{"formula": "Ti2Pt2GeSi", "sg": "R3m", "case": "P substituting for Si, 1 in 4", "xc": "DFT (PBE)", "remark": "doubtful: it includes the strain energy of another functional's geometry", "substitution energy [eV]": 0.93}
{"formula": "2H-tungsten diselenide", "sg": "P63/mmc", "case": "bismuth-on-selenium substitution, site fraction 1/16", "xc": "DFT-LDA", "remark": "doubtful: it includes the strain energy of another functional's geometry", "substitution energy [eV]": 2.55}
{"formula": "TaNbN", "sg": "P31m", "case": "O substituting for N (site 2 of 2), 1 in 9", "xc": "DFT (PBEsol)", "substitution energy [eV]": -0.36}
{"formula": "Sn4As3P", "sg": "Pm-3m", "case": "aluminum-on-tin substitution (next to 6 As), site fraction 1/16", "xc": "DFT (PBE)", "substitution energy [eV]": -0.24}
{"formula": "PtCuAsS2", "sg": "Cmc21", "case": "antimony-on-platinum substitution, site fraction 1/6", "xc": "revPBE", "remark": "doubtful: it includes the strain energy of another functional's geometry", "substitution energy [eV]": 1.66}
{"formula": "Al2PAs", "sg": "P-3m1", "case": "germanium-on-aluminum substitution (site 2 of 5), site fraction 1/24", "xc": "SevenNet-0 (machine-learned potential)", "substitution energy [eV]": 1.17}
{"formula": "HfZrSi2O8", "sg": "I-4m2", "case": "antimony-on-silicon substitution (site 2 of 2), site fraction 1/6", "xc": "SevenNet-l3i5 (machine-learned potential)", "substitution energy [eV]": 6.42}
{"formula": "NaHF2 (sodium bifluoride)", "sg": "I4/mcm", "case": "magnesium-on-sodium substitution, site fraction 1/8", "xc": "SCAN", "remark": "doubtful: it includes the strain energy of another functional's geometry", "substitution energy [eV]": 2.88}
{"formula": "Sc2InAl2N5", "sg": "R3m", "case": "cobalt-on-aluminum substitution (site 2 of 2), site fraction 1/8", "xc": "AM05", "remark": "doubtful: it includes the strain energy of another functional's geometry", "substitution energy [eV]": 3.14}
{"formula": "AlTaCSi", "sg": "R3m", "case": "gallium-on-silicon substitution, site fraction 1/7", "xc": "DFT (PBE)", "substitution energy [eV]": -0.06}
{"formula": "Ru2Co3Si5", "sg": "P4/mmm", "case": "nickel-on-cobalt substitution (14-fold site), site fraction 1/12", "xc": "DFT (PBEsol)", "substitution energy [eV]": 0.29}
{"formula": "In3Ga3PAs5", "sg": "R3", "case": "lead-on-indium substitution (site 3 of 3), site fraction 1/12", "xc": "DFT (PBEsol)", "remark": "doubtful", "substitution energy [eV]": 1.17}
{"formula": "Föppl-structure lithium peroxide", "case": "nitrogen-on-oxygen substitution, site fraction 1/16", "xc": "DFT (PBEsol)", "remark": "doubtful: it includes the strain energy of another functional's geometry", "substitution energy [eV]": 3.29}
{"formula": "Al2SiO5", "sg": "Pnnm", "case": "Sn substituting for Al (5-fold site), 1 in 8", "xc": "PBE+D3(BJ)", "remark": "doubtful: it includes the strain energy of another functional's geometry", "substitution energy [eV]": 7.04}
{"formula": "rhombohedral antimony", "sg": "R-3m", "case": "substitutional tin impurity, site fraction 1/32", "xc": "r2SCAN meta-GGA", "substitution energy [eV]": -0.03}
{"formula": "Ta2Se", "sg": "P4/nmm", "case": "titanium-on-tantalum substitution (8-fold site), site fraction 1/16", "xc": "vdW-DF-C09", "remark": "doubtful: it includes the strain energy of another functional's geometry", "substitution energy [eV]": -1.24}